Relaxed structures from a DFT study of SiH3SiHSiH3 adsorbed on Si-terminated NbSi2(10-12) precovered with 3.9 N(CH3)2 per nm²

They can include metastable forms and reference structures, such as a clean host or a free molecule. Learned potentials proposed many of the starting structures, and made any amorphous part.

A slab (C12H43N6Nb27Si63), relaxed in rev-vdW-DF2 with the first 45 atoms held:
151
Lattice="14.3393 0 0 -4.658 10.7008 0 0 0 25" pbc="T T F"
Si 10.837 1.617 6
Si 6.56 2.243 6.037
Si -0.275 5.184 6
Si 9.787 5.81 6.037
Si 2.952 8.751 6
Si -1.325 9.377 6.037
Si 13.782 0.504 6.487
Si 2.67 4.071 6.487
Si 5.897 7.638 6.487
Nb 8.364 0.541 6.881
Si 4.105 1.081 6.863
Nb 11.592 4.108 6.881
Si 7.332 4.648 6.863
Nb 0.479 7.674 6.881
Si 10.559 8.215 6.863
Nb 0.284 2.986 7.313
Nb 3.511 6.553 7.313
Nb 6.738 10.12 7.313
Nb 1.702 0.082 7.744
Nb 4.929 3.648 7.744
Nb 8.156 7.215 7.744
Si 9.119 3.031 7.763
Si -1.993 6.598 7.763
Si 1.234 10.165 7.763
Si 12.238 1.901 8.138
Si 1.126 5.468 8.138
Si 4.353 9.035 8.138
Si 6.803 2.023 8.588
Si 2.526 2.649 8.626
Si 10.03 5.59 8.588
Si 5.753 6.216 8.626
Si -1.082 9.157 8.588
Si 8.981 9.783 8.626
Si 9.748 0.911 9.076
Si -1.364 4.478 9.076
Si 1.863 8.045 9.076
Nb 4.331 0.947 9.47
Si 0.071 1.487 9.451
Nb 7.558 4.514 9.47
Si 3.298 5.054 9.451
Nb 10.785 8.081 9.47
Si 6.525 8.621 9.451
Nb 10.589 3.393 9.901
Nb -0.523 6.96 9.901
Nb 2.704 10.526 9.901
Nb 12.005 0.498 10.288
Si 5.082 3.431 10.315
Nb 0.884 4.07 10.291
Si 8.311 7.007 10.303
Nb 4.134 7.639 10.303
Si -2.804 10.593 10.314
Si 8.219 2.284 10.72
Si 11.458 5.846 10.709
Si 0.334 9.42 10.714
Si 2.72 2.445 11.191
Si 12.824 3.041 11.169
Si 1.722 6.639 11.177
Si 4.954 10.205 11.166
Si 5.932 5.991 11.272
Si 9.155 9.59 11.294
Si 5.717 1.333 11.748
Si 8.941 4.884 11.688
Si -2.139 8.482 11.736
Nb 0.316 1.403 11.989
Nb 3.519 4.954 12.03
Nb 6.757 8.528 12.002
Si 10.498 1.805 12.193
Si -0.672 5.461 12.179
Si 2.521 9.012 12.182
Nb 3.348 0.232 12.385
Nb 6.555 3.767 12.436
Nb 9.801 7.326 12.361
Si 12.327 0.321 12.916
Nb 7.986 0.796 12.88
Si 1.181 4.01 12.868
Nb 11.215 4.41 12.911
Si 4.375 7.534 12.903
Nb 0.119 7.936 12.889
Si 4.072 2.653 13.179
Si 7.456 6.346 13.188
Si -3.689 9.884 13.223
Si 8.853 3.124 13.494
Si -2.245 6.803 13.503
Si 0.942 10.317 13.572
Si -0.927 3.072 13.784
Si 5.256 9.91 13.787
Si 2.17 6.537 13.866
H 6.075 3.87 14.339
H 11.597 4.358 14.742
H 9.564 7.572 14.677
Si 7.373 4.743 14.842
N 6.686 0.301 14.872
H 4.214 4.902 14.943
N -1.192 7.394 14.88
N -4.125 9.58 14.887
H 5.688 2.156 15.132
H 1.603 2.992 15.247
Si 9.919 4.513 15.206
H -0.561 5.38 15.185
H 8.29 8.72 15.197
H 2.856 9.071 15.217
H -1.67 9.445 15.177
C 9.369 8.486 15.289
H 1.344 0.683 15.548
N -0.502 2.924 15.493
N 2.66 6.196 15.525
H 5.713 7.545 15.476
N 5.648 9.644 15.481
C 6.21 1.399 15.724
H 10.312 1.021 15.786
C -0.924 6.236 15.763
C -1.452 8.548 15.759
C 2.533 9.956 15.779
C 3.723 5.274 15.854
C -4.021 10.616 15.889
C 0.833 3.148 16.019
H 14.003 0.404 16.079
H 9.94 5.762 16.05
H 7.074 1.864 16.232
H 11.873 2.568 16.155
H 9.964 3.425 16.242
C 5.781 8.389 16.178
C 10.554 0.092 16.326
H -1.847 5.948 16.299
H 9.583 8.18 16.333
H 0.949 4.177 16.411
H 3.355 4.394 16.419
H -2.29 8.339 16.45
H -0.546 8.735 16.361
H 3.385 10.345 16.354
H 5.511 1.018 16.494
H 4.476 5.779 16.488
H -0.177 6.507 16.514
H 1.408 7.601 16.452
H 1.736 9.67 16.49
H 11.615 0.134 16.644
C 12.856 2.832 16.554
C 2.167 6.858 16.713
H 6.75 8.315 16.709
H -3.651 10.194 16.845
H 1.042 2.451 16.851
H 4.986 8.27 16.945
H -1.583 3.784 17.115
H 9.937 0.065 17.249
Si 6.886 4.681 17.157
H 2.991 7.38 17.239
H 13.147 2.055 17.288
H 1.733 6.136 17.435
H 5.689 3.847 17.485
H 6.684 6.052 17.716
H 8.063 4.077 17.855

A slab (C12H43N6Nb27Si63), relaxed in rev-vdW-DF2 with the first 45 atoms held:
151
Lattice="14.3393 0 0 -4.658 10.7008 0 0 0 25" pbc="T T F"
Si 10.837 1.617 6
Si 6.56 2.243 6.037
Si -0.275 5.184 6
Si 9.787 5.81 6.037
Si 2.952 8.751 6
Si -1.325 9.377 6.037
Si 13.782 0.504 6.487
Si 2.67 4.071 6.487
Si 5.897 7.638 6.487
Nb 8.364 0.541 6.881
Si 4.105 1.081 6.863
Nb 11.592 4.108 6.881
Si 7.332 4.648 6.863
Nb 0.479 7.674 6.881
Si 10.559 8.215 6.863
Nb 0.284 2.986 7.313
Nb 3.511 6.553 7.313
Nb 6.738 10.12 7.313
Nb 1.702 0.082 7.744
Nb 4.929 3.648 7.744
Nb 8.156 7.215 7.744
Si 9.119 3.031 7.763
Si -1.993 6.598 7.763
Si 1.234 10.165 7.763
Si 12.238 1.901 8.138
Si 1.126 5.468 8.138
Si 4.353 9.035 8.138
Si 6.803 2.023 8.588
Si 2.526 2.649 8.626
Si 10.03 5.59 8.588
Si 5.753 6.216 8.626
Si -1.082 9.157 8.588
Si 8.981 9.783 8.626
Si 9.748 0.911 9.076
Si -1.364 4.478 9.076
Si 1.863 8.045 9.076
Nb 4.331 0.947 9.47
Si 0.071 1.487 9.451
Nb 7.558 4.514 9.47
Si 3.298 5.054 9.451
Nb 10.785 8.081 9.47
Si 6.525 8.621 9.451
Nb 10.589 3.393 9.901
Nb -0.523 6.96 9.901
Nb 2.704 10.526 9.901
Nb 12.008 0.482 10.284
Si 5.089 3.417 10.322
Nb 0.895 4.069 10.297
Si 8.299 7.024 10.302
Nb 4.127 7.643 10.307
Si -2.784 10.58 10.322
Si 8.215 2.283 10.687
Si 11.455 5.849 10.685
Si 0.333 9.432 10.754
Si 2.719 2.432 11.2
Si 12.848 3.053 11.19
Si 5.939 5.987 11.235
Si 1.719 6.645 11.176
Si 4.959 10.206 11.211
Si 9.158 9.584 11.309
Si 5.69 1.309 11.697
Si 8.92 4.938 11.662
Si -2.143 8.469 11.776
Nb 0.322 1.392 11.987
Nb 3.521 4.95 12.03
Nb 6.746 8.526 12.026
Si 10.557 1.778 12.128
Si -0.682 5.453 12.127
Si 2.483 9.038 12.302
Nb 3.369 0.227 12.412
Nb 9.8 7.311 12.362
Nb 6.573 3.759 12.451
Nb 11.197 4.4 12.837
Si 12.325 0.295 12.936
Nb 7.922 0.866 12.857
Si 1.155 4.035 12.883
Si 4.32 7.426 12.878
Nb 0.111 7.931 12.914
Si 4.127 2.658 13.159
Si 7.41 6.308 13.164
Si -3.673 9.889 13.234
Si 8.993 3.134 13.28
Si -2.25 6.711 13.503
Si -0.835 2.881 13.833
Si 4.874 9.627 13.789
Si 2.092 6.433 13.855
Si 0.901 10.395 13.918
H 12.098 3.596 14.291
H 8.855 0.38 14.377
H 9.617 7.504 14.616
Si 6.662 2.346 14.725
Si 7.386 4.753 14.901
N -1.195 7.199 14.891
N -4.135 9.53 14.88
H -0.421 5.22 15.022
H 8.294 8.624 15.081
H 3.738 4.43 15.185
Si 9.787 4.592 15.204
C 9.37 8.411 15.223
H 1.626 2.93 15.351
H 5.47 7.293 15.36
H -1.824 9.157 15.35
H 5.353 2.343 15.472
N -0.471 2.748 15.547
N 2.521 6.117 15.526
N 5.284 9.386 15.483
H 1.257 0.632 15.614
H 3.502 0.433 15.748
C -0.842 5.994 15.67
N 0.833 10.44 15.712
H 7.629 2.457 15.892
C -1.565 8.232 15.862
C -4.035 10.502 15.943
H 9.891 0.747 15.961
C 3.473 5.128 15.992
H 10.12 5.799 16.043
H 2.86 9.935 16.035
H 11.864 2.407 16.113
C 0.835 3.017 16.113
C 5.681 8.116 16.055
H 13.973 0.207 16.218
H 9.939 3.472 16.203
H 6.643 5.128 16.155
H -1.737 5.597 16.181
H 1.459 7.81 16.165
H 6.758 8.085 16.306
H 9.541 8.085 16.268
C 4.351 0.278 16.429
H 4.407 5.598 16.353
H -0.101 6.26 16.432
C 5.606 10.496 16.365
H 0.885 4.038 16.539
H -2.418 7.9 16.483
H -0.704 8.406 16.522
H 6.703 10.585 16.503
C 12.837 2.638 16.562
C 2.163 7.066 16.562
C 2 10.354 16.574
H 3.055 4.543 16.835
H -3.584 10.045 16.847
H 4.598 1.265 16.87
H 1.067 2.306 16.928
H 3.051 7.603 16.939
H 6.944 0.646 16.978
H 5.125 7.929 16.993
H 12.729 3.575 17.145
H 13.081 1.833 17.282
H -0.617 10.319 17.261
H 1.7 6.557 17.433
H 1.783 9.704 17.443
H 5.152 10.344 17.363

A slab (C12H43N6Nb27Si63), relaxed in rev-vdW-DF2 with the first 45 atoms held:
151
Lattice="14.3393 0 0 -4.658 10.7008 0 0 0 25" pbc="T T F"
Si 10.837 1.617 6
Si 6.56 2.243 6.037
Si -0.275 5.184 6
Si 9.787 5.81 6.037
Si 2.952 8.751 6
Si -1.325 9.377 6.037
Si 13.782 0.504 6.487
Si 2.67 4.071 6.487
Si 5.897 7.638 6.487
Nb 8.364 0.541 6.881
Si 4.105 1.081 6.863
Nb 11.592 4.108 6.881
Si 7.332 4.648 6.863
Nb 0.479 7.674 6.881
Si 10.559 8.215 6.863
Nb 0.284 2.986 7.313
Nb 3.511 6.553 7.313
Nb 6.738 10.12 7.313
Nb 1.702 0.082 7.744
Nb 4.929 3.648 7.744
Nb 8.156 7.215 7.744
Si 9.119 3.031 7.763
Si -1.993 6.598 7.763
Si 1.234 10.165 7.763
Si 12.238 1.901 8.138
Si 1.126 5.468 8.138
Si 4.353 9.035 8.138
Si 6.803 2.023 8.588
Si 2.526 2.649 8.626
Si 10.03 5.59 8.588
Si 5.753 6.216 8.626
Si -1.082 9.157 8.588
Si 8.981 9.783 8.626
Si 9.748 0.911 9.076
Si -1.364 4.478 9.076
Si 1.863 8.045 9.076
Nb 4.331 0.947 9.47
Si 0.071 1.487 9.451
Nb 7.558 4.514 9.47
Si 3.298 5.054 9.451
Nb 10.785 8.081 9.47
Si 6.525 8.621 9.451
Nb 10.589 3.393 9.901
Nb -0.523 6.96 9.901
Nb 2.704 10.526 9.901
Nb 12.004 0.507 10.285
Si 5.077 3.462 10.336
Nb 0.889 4.07 10.299
Si 8.312 7.009 10.304
Nb 4.132 7.63 10.285
Si -2.804 10.565 10.307
Si 8.204 2.288 10.718
Si 11.459 5.848 10.701
Si 0.34 9.412 10.714
Si 12.852 3.082 11.184
Si 1.706 6.62 11.187
Si 9.165 9.576 11.208
Si 4.948 10.197 11.155
Si 2.692 2.441 11.256
Si 5.948 6.004 11.286
Si 8.92 4.905 11.693
Si -2.13 8.464 11.699
Si 5.712 1.335 11.785
Nb 0.296 1.381 12.026
Nb 3.52 4.973 12
Nb 6.759 8.537 12.011
Si 10.494 1.801 12.174
Si -0.653 5.427 12.21
Si 2.528 9.002 12.153
Nb 3.347 0.179 12.362
Nb 9.808 7.357 12.369
Nb 6.548 3.781 12.474
Si 12.299 0.268 12.873
Nb 8.006 0.791 12.877
Si 1.188 3.912 12.922
Nb 11.185 4.405 12.892
Si 4.405 7.569 12.859
Nb 0.116 7.936 12.895
Si -3.719 9.782 13.125
Si 7.492 6.375 13.224
Si 4.032 2.755 13.281
Si 8.854 3.139 13.482
Si -2.264 6.779 13.474
Si 0.999 10.291 13.549
Si 12.933 2.59 13.804
Si 5.332 10.03 13.807
Si 2.297 6.719 13.868
H 6.026 3.933 14.354
H 11.622 4.463 14.689
H 3.704 0.322 14.797
N 6.747 0.277 14.862
N 3.494 2.418 14.925
Si 7.387 4.751 14.861
N -1.292 7.379 14.889
H 4.909 6.157 15.07
H -2.217 9.276 15.077
H -0.148 0.384 15.171
H 5.892 2.199 15.167
Si 9.904 4.601 15.178
H 2.849 9.016 15.205
H -0.482 5.445 15.271
H 2.105 0.877 15.375
C 3.185 1.093 15.405
H 3.176 4.426 15.442
H 6.797 8.002 15.365
N 13.192 2.221 15.516
N 2.912 6.674 15.526
N 5.797 9.852 15.491
C 6.406 1.416 15.725
C -1.801 8.487 15.713
C 2.952 3.424 15.813
C -0.995 6.259 15.803
H 7.858 9.358 15.783
C 2.521 9.895 15.767
H 1.846 3.347 15.884
C 4.294 6.483 15.922
C 6.842 8.943 15.93
H 9.55 0.997 15.955
C -0.408 1.065 15.993
H 9.944 5.882 15.978
H 7.334 1.827 16.161
H 10.018 3.533 16.233
H -1.933 5.887 16.246
H 4.715 7.426 16.32
H -0.977 8.908 16.315
C 10.309 0.312 16.361
H 3.538 0.949 16.448
H 11.248 0.888 16.433
H 12.268 3.915 16.375
H 1.186 7.461 16.406
H -2.6 8.136 16.393
H 1.679 9.617 16.427
H 3.348 10.242 16.398
H 0.523 1.38 16.5
H 5.754 1.091 16.557
C 12.937 3.099 16.643
H -0.369 6.601 16.633
H 13.336 0.504 16.737
H 4.369 5.717 16.715
C 2.096 6.928 16.695
H 3.367 3.304 16.834
H -0.459 3.528 17.041
H 6.718 8.708 17.004
Si 6.902 4.68 17.171
H 1.822 5.993 17.226
H 10.01 0.006 17.383
H 2.647 7.564 17.413
H 12.461 2.534 17.468
H 5.666 3.904 17.501
H 6.768 6.059 17.731
H 8.051 4.017 17.862

A slab (C12H43N6Nb27Si63), relaxed in rev-vdW-DF2 with the first 45 atoms held:
151
Lattice="14.3393 0 0 -4.658 10.7008 0 0 0 25" pbc="T T F"
Si 10.837 1.617 6
Si 6.56 2.243 6.037
Si -0.275 5.184 6
Si 9.787 5.81 6.037
Si 2.952 8.751 6
Si -1.325 9.377 6.037
Si 13.782 0.504 6.487
Si 2.67 4.071 6.487
Si 5.897 7.638 6.487
Nb 8.364 0.541 6.881
Si 4.105 1.081 6.863
Nb 11.592 4.108 6.881
Si 7.332 4.648 6.863
Nb 0.479 7.674 6.881
Si 10.559 8.215 6.863
Nb 0.284 2.986 7.313
Nb 3.511 6.553 7.313
Nb 6.738 10.12 7.313
Nb 1.702 0.082 7.744
Nb 4.929 3.648 7.744
Nb 8.156 7.215 7.744
Si 9.119 3.031 7.763
Si -1.993 6.598 7.763
Si 1.234 10.165 7.763
Si 12.238 1.901 8.138
Si 1.126 5.468 8.138
Si 4.353 9.035 8.138
Si 6.803 2.023 8.588
Si 2.526 2.649 8.626
Si 10.03 5.59 8.588
Si 5.753 6.216 8.626
Si -1.082 9.157 8.588
Si 8.981 9.783 8.626
Si 9.748 0.911 9.076
Si -1.364 4.478 9.076
Si 1.863 8.045 9.076
Nb 4.331 0.947 9.47
Si 0.071 1.487 9.451
Nb 7.558 4.514 9.47
Si 3.298 5.054 9.451
Nb 10.785 8.081 9.47
Si 6.525 8.621 9.451
Nb 10.589 3.393 9.901
Nb -0.523 6.96 9.901
Nb 2.704 10.526 9.901
Nb 11.996 0.507 10.291
Si 5.099 3.407 10.336
Nb 0.885 4.081 10.295
Si 8.317 7.003 10.326
Nb 4.126 7.639 10.29
Si -2.811 10.568 10.306
Si 11.448 5.849 10.727
Si 8.236 2.257 10.754
Si 0.36 9.428 10.754
Si 2.684 2.431 11.195
Si 12.833 3.056 11.162
Si 5.93 5.966 11.242
Si 1.737 6.665 11.185
Si 9.131 9.546 11.203
Si 4.938 10.19 11.164
Si 8.939 4.885 11.622
Si -2.108 8.466 11.687
Si 5.797 1.264 11.793
Nb 0.284 1.393 12.027
Nb 3.508 4.941 12.016
Nb 6.743 8.511 11.973
Si 10.43 1.882 12.161
Si -0.627 5.449 12.193
Si 2.539 9.073 12.332
Nb 3.349 0.218 12.365
Nb 6.593 3.772 12.494
Nb 9.809 7.321 12.511
Si 12.268 0.333 12.871
Si 1.172 3.932 12.883
Nb 11.201 4.455 12.932
Si 4.369 7.452 12.878
Nb 0.129 7.967 12.919
Nb 8.104 0.855 12.969
Si 4.18 2.641 13.081
Si -3.708 9.846 13.059
Si 7.373 6.407 13.216
Si -2.17 6.796 13.463
Si 8.893 3.283 13.739
Si 5.443 9.996 13.73
Si -1.034 3.063 13.804
Si 2.056 6.341 13.849
Si 0.792 10.366 13.865
H 5.98 3.793 14.336
H 9.751 7.488 14.394
Si 9.671 5.705 14.603
H 11.321 4.748 14.752
Si 7.259 4.821 14.84
H 1.187 1.733 14.948
N -1.317 7.443 14.909
N 8.883 1.996 15.038
H -2.153 9.397 15.023
H 11.006 1.885 15.083
H 3.11 3.871 15.106
H 7.902 9.898 15.342
H 3.569 1.333 15.363
H -0.437 5.553 15.37
N 5.836 9.473 15.366
N -0.609 2.71 15.473
N 2.367 5.803 15.504
N 5.248 0.076 15.591
H 6.828 2.047 15.58
H 3.851 8.873 15.619
C -1.918 8.547 15.677
C 0.525 1.869 15.816
C 10.15 1.858 15.77
H 7.502 8.236 15.848
C 3.144 4.643 15.885
C -0.951 6.383 15.871
H 5.044 7.593 15.934
C 7.172 9.294 15.902
C 7.818 1.919 16.034
C 4.844 8.679 16.05
H 0.204 0.859 16.147
H 4.21 4.901 16.057
H 9.884 5.966 16.075
C 4.229 0.947 16.151
H -2.842 8.218 16.189
H 10.17 0.909 16.326
H 1.646 7.588 16.322
H 2.191 9.585 16.253
H 12.147 3.756 16.373
H -1.856 6.003 16.377
H -1.199 8.886 16.438
H 7.867 0.93 16.509
H 10.239 2.7 16.481
H 1.108 2.329 16.637
C 2.187 6.691 16.635
H -0.289 6.806 16.636
C 1.308 10.098 16.649
H 4.683 1.813 16.677
C -1.346 3.119 16.652
H 7.976 2.667 16.836
H 2.751 4.21 16.826
H 3.61 0.403 16.893
H 7.203 9.607 16.965
Si 6.784 5.002 17.134
H 3.157 6.997 17.073
H 4.816 8.906 17.135
H 12.61 2.245 17.215
H 0.666 9.351 17.159
H -0.688 3.69 17.337
H 6.294 0.106 17.432
H 1.616 6.191 17.442
H 6.14 6.304 17.484
H 5.903 3.896 17.623
H 8.083 4.929 17.873

A slab (C12H36N6Nb27Si60), relaxed in rev-vdW-DF2 with the first 45 atoms held:
141
Lattice="14.3393 0 0 -4.658 10.7008 0 0 0 25" pbc="T T F"
Si 10.837 1.617 6
Si 6.56 2.243 6.037
Si -0.275 5.184 6
Si 9.787 5.81 6.037
Si 2.952 8.751 6
Si -1.325 9.377 6.037
Si 13.782 0.504 6.487
Si 2.67 4.071 6.487
Si 5.897 7.638 6.487
Nb 8.364 0.541 6.881
Si 4.105 1.081 6.863
Nb 11.592 4.108 6.881
Si 7.332 4.648 6.863
Nb 0.479 7.674 6.881
Si 10.559 8.215 6.863
Nb 0.284 2.986 7.313
Nb 3.511 6.553 7.313
Nb 6.738 10.12 7.313
Nb 1.702 0.082 7.744
Nb 4.929 3.648 7.744
Nb 8.156 7.215 7.744
Si 9.119 3.031 7.763
Si -1.993 6.598 7.763
Si 1.234 10.165 7.763
Si 12.238 1.901 8.138
Si 1.126 5.468 8.138
Si 4.353 9.035 8.138
Si 6.803 2.023 8.588
Si 2.526 2.649 8.626
Si 10.03 5.59 8.588
Si 5.753 6.216 8.626
Si -1.082 9.157 8.588
Si 8.981 9.783 8.626
Si 9.748 0.911 9.076
Si -1.364 4.478 9.076
Si 1.863 8.045 9.076
Nb 4.331 0.947 9.47
Si 0.071 1.487 9.451
Nb 7.558 4.514 9.47
Si 3.298 5.054 9.451
Nb 10.785 8.081 9.47
Si 6.525 8.621 9.451
Nb 10.589 3.393 9.901
Nb -0.523 6.96 9.901
Nb 2.704 10.526 9.901
Nb 12 0.501 10.293
Si 5.086 3.43 10.314
Nb 0.896 4.067 10.297
Si 8.303 6.981 10.308
Nb 4.126 7.637 10.299
Si -2.809 10.591 10.32
Si 8.217 2.301 10.713
Si 11.457 5.855 10.701
Si 0.336 9.416 10.721
Si 2.713 2.445 11.214
Si 12.832 3.053 11.174
Si 1.721 6.637 11.193
Si 4.957 10.203 11.17
Si 5.933 5.993 11.255
Si 9.143 9.58 11.3
Si 5.724 1.331 11.732
Si 8.929 4.872 11.721
Si -2.15 8.463 11.755
Nb 0.31 1.406 12.003
Nb 3.529 4.949 12.029
Nb 6.762 8.496 12.014
Si 10.41 1.859 12.191
Si -0.684 5.461 12.194
Si 2.525 9.041 12.194
Nb 3.346 0.224 12.386
Nb 6.573 3.761 12.39
Nb 9.785 7.307 12.362
Nb 11.212 4.397 12.808
Si 12.297 0.374 12.91
Nb 7.995 0.847 12.878
Si 1.164 3.99 12.9
Si 4.379 7.556 12.889
Nb 0.129 7.947 12.905
Si 4.098 2.651 13.169
Si 7.409 6.19 13.182
Si -3.725 9.869 13.242
Si -2.271 6.78 13.535
Si 8.947 3.279 13.624
Si 0.941 10.364 13.585
Si -1.012 3.138 13.846
Si 5.316 9.953 13.767
Si 2.232 6.564 13.887
N 6.71 0.415 14.846
H 9.564 7.57 14.782
N -1.178 7.434 14.866
N -4.168 9.6 14.91
H 5.904 2.383 14.976
H 4.476 5.109 14.959
H -1.69 9.483 15.141
H -0.503 5.441 15.211
H 8.279 8.702 15.294
H 2.831 9.182 15.273
H 1.457 2.99 15.447
C 9.363 8.494 15.368
H 1.283 0.736 15.502
N 2.789 6.239 15.533
H 5.568 7.553 15.457
N 5.687 9.651 15.463
C 6.283 1.588 15.631
N -0.652 3.035 15.566
C -1.457 8.595 15.731
H 10.548 1.023 15.755
C 3.85 5.297 15.844
C -0.913 6.29 15.768
C 2.532 10.097 15.801
C -4.071 10.673 15.875
H 11.638 3.127 16.039
H 13.95 0.462 16.055
H 7.149 1.988 16.184
C 0.655 3.146 16.185
H 3.454 4.317 16.182
C 5.696 8.387 16.161
C 10.666 0.08 16.31
H 5.487 1.31 16.349
H -1.85 5.975 16.263
H -0.552 8.803 16.33
H 9.606 8.238 16.419
H -2.291 8.382 16.425
H 3.399 10.489 16.352
C 12.613 3.067 16.544
H -0.205 6.59 16.547
H 1.483 7.595 16.456
H 1.734 9.855 16.528
H 0.798 4.149 16.635
H 4.495 5.697 16.648
H 11.712 0.021 16.674
C 2.224 6.834 16.725
H 6.649 8.232 16.707
H -3.689 10.29 16.842
H 4.882 8.338 16.913
H 0.779 2.404 16.996
H 10.011 0.124 17.205
H 12.629 2.165 17.186
H -1.631 3.945 17.213
H 3.016 7.325 17.324
H 1.744 6.082 17.384
